Simulation summary

| Formula | Case | Method | Remark | Total-energy difference, final state (relaxed slab, departed species at rest) minus initial state (undisturbed slab, free projectile) [eV] |
|---|---|---|---|---|
| Cl/Si(100)-(2×1) (two Cl per dimer, one on each atom) | one impact of a neutral 25 eV Ar atom, perpendicular incidence, target point 0.1 Å from the highest Si, line 0.75 Å from Cl lying 1.9 Å above the top and 0.10 Å from Si lying at the top, substrate at 0 K | RPBE on r2SCAN geometries | not checked against measurements; a longer run might end differently; one trajectory, not a mean; too near zero to tell its sign | 0.11 |